First-principles data

Ni<sub>2</sub>Si (dinickel silicide) (Pnma), free-standing (100) slab, 0.49 nm thick,, [001] transport at 300 K, 12-atomic-layer slab with two Ni-terminated surfaces, each cleaved 0.63 Å above the underlying Ni layer | r2SCAN (remark: not checked against measurements) | ballistic conductance per width: 4.80 G₀/nm | ballistic conductance per cross-sectional area: 0.753 ×10¹⁵ S/m² | ratio to the bulk's ballistic conductance per area: 1.25 | ratio to the bulk's conductivity (at the same constant relaxation time): 0.912